DFT results

Calculations on C4H9AsO4S (space group No. 7) with r²SCAN+D4 (remark: doubtful) yield a me* of 2.88 m_0.
Calculations on Lu2SSe2 (space group No. 71) with TASK yield a me* of 0.42 m_0.
With HSE, we obtain for Au3NbS3Se (space group R3m) a me* of 0.29 m_0.
Calculations on ZnCdGeSe4 (space group No. 82) ((001)-plane biaxial strain: -3%) with PBEsol+D3 yield a me* of 0.12 m_0.
Calculations on BaCa3Mg4Sb4H4 (space group I4mm) with mBJ yield a me* of 0.38 m_0.
With mBJ, we obtain for Ti2BiNaO6 (space group No. 146) ((0001)-plane biaxial strain: -2.4%) a me* of 1.55 m_0.
With r²SCAN, we obtain for Al4GaSc3N8 (space group No. 8) ((010) biaxial strain, ε∥ = +2%, ε⊥ = 0) a me* of 0.33 m_0.
With GGA-PBEsol, we obtain for Ag3AuCd2O8 (space group P-1) (-3.6% biaxial strain in the (010) plane, other dimensions held) a me* of 2.54 m_0.
With mBJ, we obtain for beta-SnSe (space group No. 63) a me* of 0.21 m_0.
Calculations on BN (space group No. 160) with r²SCAN yield a me* of 0.49 m_0.
Calculations on GaSF (space group No. 156) (pressurized to 0.5 GPa) with rVV10 yield a me* of 0.26 m_0.
Calculations on InB6Sb7 (space group R3) with SCAN+rVV10 yield a me* of 0.31 m_0.
With HLE16, we obtain for Bi2CdS4 (space group No. 166) a me* of 0.32 m_0.
With r²SCAN, we obtain for MnBa2P2O8 (space group No. 12) ((001)-plane biaxial strain: -0.8%) a me* of 1.23 m_0.
With MS0, we obtain for CaSr2BaS4 (space group No. 65) ((001)-plane biaxial strain: -2%) (remark: doubtful) a me* of 0.44 m_0.
Calculations on AlLa4SiNO8 (space group No. 14) with GGA-PBEsol yield a me* of 0.62 m_0.
Calculations on Ba2SnI6 (space group R-3m) with rev-vdW-DF2 yield a me* of 0.46 m_0.
With r²SCAN, we obtain for LuSeO3F (space group P-1) a me* of 1.80 m_0.
With DFT-LDA, we obtain for C4H10Se (space group P1) (+0.5% biaxial strain in the (010) plane) (remark: doubtful) a me* of 1.53 m_0.
With DFT-LDA, we obtain for CdSr2O2I2 (space group No. 12) a me* of 0.31 m_0.
With rVV10, we obtain for C6H8As2 (space group No. 14) (pressurized to 2 GPa) a me* of 0.42 m_0.
Calculations on Cd2Li2KRbTe4 (space group No. 21) with HSE yield a me* of 0.18 m_0.
When TiBaO3 (P4mm) is measured, the electron mass is 6.5 m_e. With rev-vdW-DF2, we obtain for tetragonal perovskite TiBaO3 a me* of 0.61 m_0.
Calculations on NiMnCl6 (space group No. 162) with rev-vdW-DF2 (remark: doubtful) yield a me* of 2.71 m_0.